DFT results

In_Ga in spinel cadmium gallate (1 in every 8 substituted) was studied in DFT (LDA) (remark: doubtful: it includes the strain energy of another functional's geometry), where its energy of substitution equals 0.92 eV.
The (0001) surface of alpha-quartz germania (d_slab = 9.5 Å) was studied in DFT-PBEsol, where its ionization energy equals 8.25 eV.
The (010) surface of MgCd2Zn2Te5 (Imm2) (8.9 Å film) was studied in PBE+D3, where its electron affinity χ equals 3.29 eV.
Within r2SCAN+rVV10, a sheet of MoSeTe (Cm) (1 layer) (remark: doubtful) is found to have an ionization energy of 4.97 eV.
Within DFT-PBEsol, Al substituting for Sn in SnSi3Ge4 (P3m1) (1 in 4) is found to have an energy of substitution of -0.22 eV.
The (11-20) surface of ordered W0.5Mo0.5N (P3m1, No. 156) (d_slab = 8.7 Å) was studied in DFT-PBEsol, where its density of states N(E) averaged over approximately E_F ± 0.2 eV equals 0.554 states/eV per atom.
MoTi3Se4Te4 (P3m1, No. 156) was studied in DFT-r2SCAN, where its density of states N(E) averaged over approximately E_F ± 0.4 eV equals 0.425 states/eV per atom.
The (001) surface of NiSeS (P21/c, No. 14) (d_slab = 5.7 Å) was studied in DFT-PBEsol, where its specific surface energy equals 0.36 J m⁻².
Within r2SCAN+rVV10, B11 ZrAg (P4/nmm) is found to have a formation enthalpy of -0.13 eV atom⁻¹.
Within DFT-PBEsol, the (11-20) surface of Zn2CdMgS4 (R3m, No. 160) (d_slab = 9.8 Å) is found to have a specific surface energy of 0.45 J m⁻².
The (110) surface of CuNi2Co (P4mm, No. 99) (d_slab = 3.5 Å) was studied in EAM (force field), where its specific surface energy equals 1.87 J m⁻².
Within DFT-PBEsol, PbSi3C4 (Pmm2) is found to have a calculated largest E_g near the Fermi energy of 0.770 eV and a calculated HOMO-LUMO energy gap ΔE_HL of 0.770 eV.
Within PET-OMat-S (machine-learned potential), NiAuSb2 (P-3m1, No. 164) (remark: without LO-TO splitting) is found to have an ω_max(Γ) of 201 cm⁻¹.
The (10-10) surface of TiCrP (P-62m) (11.0 Å film) was studied in DFT (LDA) (remark: doubtful), where its density of states N(E) averaged over approximately E_F ± 0.2 eV equals 0.782 states/eV per atom.
Within SCAN, the (010) surface of GaAl2As3 (Imm2, No. 44) (d_slab = 18.3 Å) is found to have an ionization energy of 5.38 eV.
Se_P in In3PAs2 (Pmm2, No. 25) (1 in every 4 substituted) was studied in DFT-r2SCAN (remark: doubtful), where its energy of substitution equals 0.04 eV.
Within DFT-PBEsol, HgCd3STeSe2 (Cm, No. 8) is found to have an atomic volume of 28.8 Å3/atom.
Pd_Ni in CuNiTi (I4mm, No. 107) (1 in every 9 substituted) was studied in DFT (LDA), where its cell parameter a equals 3.077 Å, its c-axis length equals 7.758 Å, its doped-site bond distance d_avg, averaged over the 10 nearest neighbours equals 2.577 Å and its change in average atomic volume equals 1.455 %.
Within DFT-PBE, the (111) surface of B32 ZnLi (d_slab = 7.0 Å) is found to have a workfunction of 2.75 eV.
The (0001) surface of hcp nickel (P63/mmc, No. 194) (d_slab = 4.0 Å) was studied in DFT-PBEsol, where its density of states N(E) averaged over approximately E_F ± 0.2 eV equals 1.895 states/eV per atom, its spin polarization near E_F equals -81.40 % and its largest on-site spin moment equals 0.742 Bohr magnetons.
Within r2SCAN+D4, rhombohedral LAO (R-3c, No. 167) is found to have a formation enthalpy of -3.68 eV atom⁻¹. Experimentally, it has a formation enthalpy of -1801.6 kJ/mol (perovskite, 298 K).
A neutral Si interstitial in YScSi2O7 (C2/m) (44-atom cell) was studied in DFT-r2SCAN, where its maximum atomic displacement in the host lattice equals 0.938 Å.
The (100) surface of CoNi2Si6 (I4/mmm) (5.7 Å film) was studied in DFT-r2SCAN, where its density of states N(E) averaged over approximately E_F ± 0.2 eV equals 0.476 states/eV per atom.
Within PET-OMat-S (machine-learned potential), Pd3Ni5Si2Ge6 (Pm, No. 6) is found to have an atomic volume of 14.4 Å3/atom.
The (11-20) surface of NiPt2CoSi2 (R3m, No. 160) (d_slab = 3.8 Å) was studied in DFT-PBEsol, where its specific surface energy equals 2.05 J m⁻².
The (110) surface of CuAl (P4/mmm, No. 123) (d_slab = 6.0 Å) was studied in RPBE+D3, where its workfunction equals 4.39 eV.
Within DFT-r2SCAN, the (001) surface of FeSi-type RuGe (d_slab = 9.7 Å) is found to have a workfunction of 4.61 eV.
The (010) surface of VNbC (P21/m, No. 11) (d_slab = 6.0 Å) was studied in optB88-vdW, where its workfunction equals 3.76 eV.
Within DFT-PBE, the (100) surface of ordered Mg0.5Zn0.5O (C2/m, No. 12) (d_slab = 6.4 Å) is found to have a specific surface energy of 0.74 J m⁻².
Within revTPSS, neutral Zr_Hf (site 2 of 2) in TiZrHf2O8 (P2, No. 3) (36 atoms per supercell, pure elements as reference) (remark: doubtful: it includes the strain energy of another functional's geometry) is found to have a defect formation enthalpy ΔH_f of 0.39 eV.
Within DFT-PBE, neutral V_Sb in BaSb2O6 (barium antimonate) (P-31m, No. 162) (27 atoms per supercell, pure elements as reference) (remark: doubtful: it includes the strain energy of another functional's geometry) is found to have a defect formation enthalpy ΔH_f of 11.16 eV.
The (11-20) surface of AlVC2 (R3m) (8.1 Å film) was studied in DFT-PBEsol, where its nearest-neighbor distance averaged over all atoms equals 1.868 Å, its extent of the slab's atomic coordinates along the surface normal equals 6.568 Å and its separation of the closest pair of atoms equals 1.769 Å.